Si2N2O (space group Cmc21), C on N's site next to C on N's site, charge -1, spin 1/2, about C1 symmetry, nucleus: Si with 1 O at 1.64 Å, 2 N at 1.74 to 1.75 Å and 1 C at 1.76 Å, 4.47 Å from the atom with the most spin | DD-PBE0 on HSE06 geometries (remark: the isotropic part lacks core polarization) | isotropic hyperfine interaction with the ²⁹Si nucleus -17.9 MHz | A_dip(²⁹Si) (A∥ = A_iso + 2A_dip) -2.79 MHz
α-cristobalite SiO2(101) with 4.9 single silanols per nm², band of the O-H stretch of OH bonded to Hf (the 3rd highest in wavenumber of 3 such; one mode per cell) at the reacting site before the step Hf-O-H* + SiMe3(NMe2) → Hf-O-SiMe3* + HNMe2 (earlier: HfCl4 binds at O-H and loses Cl as HCl, then H2O replaces the grafted group's Cl with OH, releasing HCl (three times)), 1.6 nm² cell | r2SCAN+rVV10 (remark: not checked against measurements) | out-of-plane IR intensity per cell 21 km/mol
amorphous Ga2O3, O atom (bonded to 3 Ga at 1.83 to 2.02 Å), pristine structure from quench run 5 | HSE06 on r2SCAN geometries (remark: such values missed their lab check; a learned potential made the glass) | ¹⁷O C_Q 5.36 MHz
initially bare (100) surface of NbN after replacing 7.7 N per nm² with 3 F each, reaction N(surface) + 3/2 F2(g) → 3 F(surface) + 1/2 N2(g), surface area of 0.78 nm² per cell | r2SCAN+rVV10 (remark: not checked against measurements; a rebuilt layer, which a real surface needn't reach; r2SCAN+rVV10's magnetism here may be an artefact; the slab may be too thin) | integral reaction energy at this coverage, averaged from zero coverage -10.71 eV
InGaZnO4 (amorphous, low density, 5.53 g/cm³), H atom (neighbours In at 1.98 Å (which has 4 O), In at 2.10 Å (5 O); nearest O at 2.57 and 2.67 Å) at an O vacancy with one H 2.6 Å away (charge -1; as H on metal; the missing O was bonded to 2 In and 1 Zn; the metals nearest to the vacant site are In at 1.5 Å, In at 1.9 Å, Zn at 3.3 Å, Zn at 3.4 Å and Zn at 3.5 Å) | r²SCAN (remark: such values missed their lab check, which had only other elements; a learned potential made the glass; the structure isn't a minimum in HSE06; metals trap two of the electrons, and in HSE06 such forms are almost never as stable as charge +1; the sign means little, as η is near 1) | ²H quadrupole coupling C_Q (eQV_zz/h) -0.023 MHz | EFG asymmetry parameter η 0.96
Ti3SiC2 (titanium silicocarbide) (space group P63/mmc), Ag at the Si position | r²SCAN | q_Bader(Ag) -0.91 e | local magnetic moment on Ag 0 μ_B | relaxation volume 6.7 Å3 | d_min(Ag-Ti) 2.77 Å | d_min(Ag-Si) 2.94 Å
4H-SiC (space group P63mc), P on C's site next to P on Si's site, on the hexagonal site of C and the quasi-cubic site of Si, net spin 1 μB at charge +1 and 0 μB at charge 0 | DD-r2SCAN + one-dimensional multiphonon theory with HSE06 coupling (remark: one charge is never the lowest (negative U); from an extrapolated curve; depends on where the coupling is taken; such values missed their lab check badly, and real capture can be far faster) | direct multiphonon hole capture cross-section at 300 K, charge state 0 7.9e-24 cm²
a-In–Ga–Zn–O with cation ratio In:Ga:Zn = 2:3:1, O atom (bonded to 3 In and 1 Zn; 3.98 Å from the defect) at interstitial H (charge +1; as a hydroxyl; nearest metals Ga at 2.4 Å, In at 2.5 Å, Ga at 2.5 Å, Ga at 2.8 Å and Ga at 3.0 Å) | HSE06 on r2SCAN geometries (remark: such values missed their lab check; a learned potential made the glass; includes a lasting rearrangement of the glass) | ¹⁷O C_Q 3.10 MHz